Q: What does PBEsol+DMFT at 600 K, paramagnetic give for dicobalt nitride (space group Pnnm) (double counting: following, kelvin: 600)?
A: The paramagnet's gap by DMFT is 0.0 eV, the mass enhancement by DMFT is 1.6, the electronic heat capacity coefficient γ by DMFT, per formula unit is 14.2 mJ/(mol K²), the paramagnet's largest lasting local moment along one axis by DMFT is 0.3 μB and the largest instantaneous local moment along one axis by DMFT is 1.56 μB.

Task: estimate the HSE result for Li2Fe3VO8 (space group Amm2).
Answer: formation energy -2.00 eV per atom

Task: estimate the r2SCAN+D3 result for CaF2·6H2O (space group C2).
Answer: density 1.68 g/cm³ and energy above competing phases 34 meV/atom

Q: What does r2SCAN+rVV10 give for the strontium europium nitride SrEuN (space group R3m) (remark: the magnetic order is undecided)?
A: The magnetic moment is 0.00 μB per atom.

Q: What does HSEsol give for the copper zinc sulfide Cu2ZnS2 (space group P-3m1)?
A: The calculated least direct gap is 1.69 eV, the density is 5.78 g/cm³ and the energy above competing phases is 147 meV/atom.

Task: estimate the r²SCAN result for the sodium strontium nickel fluoride Na2SrNiF6 (space group Pc).
Answer: calculated band gap 3.60 eV

Q: What does r2SCAN+U give for cobalt(II) oxide (space group P-3m1) (remark: the magnetic order is undecided)?
A: The largest atomic moment is 2.63 μB, the magnetisation is 0.11 T, the size of the spin polarisation at Fermi level is 18 % and the lead of parallel spins over the best other order is -38 meV per magnetic atom.
When CoO (Fm-3m) is measured, the ordered moment is 3.8 μB (for Co, bulk).

Task: estimate the PBEsol+DMFT at 600 K result for Cu2O(SO4) (space group C2/m).
Answer: magnetic ions' share of the states at the poorer edge of that gap 57 %